{"compound": "hexagonal KV3Sb5", "space_group": "P6/mmm, No. 191", "method": "HSE06", "average DOS within approximately ±0.4 eV of the Fermi level [states/eV per atom]": 0.458}
{"compound": "Rh7Ga", "space_group": "Fm-3m", "system": "Si substituting for Ga, 1 in 4", "method": "r²SCAN+SOC", "average DOS within approximately ±0.4 eV of the Fermi level [states/eV per atom]": 0.984}
{"compound": "orthorhombic La2Ni2Zn", "space_group": "Immm, No. 71", "method": "HSE06", "average DOS within approximately ±0.4 eV of the Fermi level [states/eV per atom]": 0.559}
{"compound": "Nb2NiSi2", "space_group": "C2/m", "method": "BLYP", "average DOS within approximately ±0.4 eV of the Fermi level [states/eV per atom]": 0.359}
{"compound": "monoclinic Ba3Ga4Si2", "space_group": "C2/m, No. 12", "system": "substitutional Ge on the Si site, 1 in 6", "method": "r²SCAN+SOC", "average DOS within approximately ±0.4 eV of the Fermi level [states/eV per atom]": 0.415}
{"compound": "Au3Zn", "space_group": "R-3m", "system": "Pt substituting for Au (next to 9 Au and 3 Zn), 16.7% Pt", "method": "TM", "average DOS within approximately ±0.4 eV of the Fermi level [states/eV per atom]": 0.333}
{"compound": "orthorhombic Ba2Rh5Ge4", "space_group": "Fmmm, No. 69", "method": "revTPSS", "average DOS within approximately ±0.4 eV of the Fermi level [states/eV per atom]": 0.427}
{"compound": "cubic Gd4RhIn", "space_group": "F-43m, No. 216", "method": "r2SCAN", "average DOS within approximately ±0.4 eV of the Fermi level [states/eV per atom]": 0.870, "DOS spin polarization near EF [%]": 11.74, "maximum local spin moment [μB]": 7.526}
{"compound": "trigonal Hf2VN3", "space_group": "P-3m1, No. 164", "system": "substitutional Ti on the vanadium site, 1 in 4", "method": "optB88-vdW", "remark": "doubtful", "average DOS within approximately ±0.4 eV of the Fermi level [states/eV per atom]": 0.452}
{"compound": "trigonal Co4Pd3", "space_group": "P3m1, No. 156", "system": "substitutional Ir on the Co site (site 2 of 8), 4.17% Ir", "method": "PBEsol", "average DOS within approximately ±0.4 eV of the Fermi level [states/eV per atom]": 1.058, "DOS spin polarization near EF [%]": -59.55, "total spin magnetic moment of the cell [μB]": 47.69, "maximum local spin moment [μB]": 1.969}
{"compound": "TiNbO4", "space_group": "Cm", "system": "N substituting for O (site 7 of 9), 4.17% N", "method": "r²SCAN+SOC", "remark": "doubtful: the result may have an error that comes from the set-up or the analysis", "average DOS within approximately ±0.4 eV of the Fermi level [states/eV per atom]": 0.349}
{"compound": "tetragonal YCuC", "space_group": "P42/mmc, No. 131", "method": "HSE06", "average DOS within approximately ±0.4 eV of the Fermi level [states/eV per atom]": 0.154}
{"compound": "tetragonal Ti3Mo2Ni", "space_group": "P4/mmm, No. 123", "system": "neutral Ni-site vacancy, 24-atom cell", "method": "HSE06", "average DOS within approximately ±0.4 eV of the Fermi level [states/eV per atom]": 0.940}
{"compound": "tetragonal Nb5Te4", "space_group": "I4/m, No. 87", "system": "substitutional La on the Nb site (12-fold site), 1 in 15", "method": "EV93", "average DOS within approximately ±0.4 eV of the Fermi level [states/eV per atom]": 0.684}
{"compound": "Pd3Se4", "space_group": "I41/amd", "system": "Cl substituting for Se, 1 in 16", "method": "r²SCAN+SOC", "average DOS within approximately ±0.4 eV of the Fermi level [states/eV per atom]": 0.514}
{"compound": "trigonal Ba3Ru2NiO9", "space_group": "P-3m1, No. 164", "method": "mBEEF", "remark": "not the ground state", "average DOS within approximately ±0.4 eV of the Fermi level [states/eV per atom]": 0.107, "DOS spin polarization near EF [%]": 17.74, "maximum local spin moment [μB]": 1.964}